Calculated properties

tetragonal Ti-W-Pd compound Ti2WPd in P4/mmm, No. 123 by r²SCAN → volume 15.7 Å^3/atom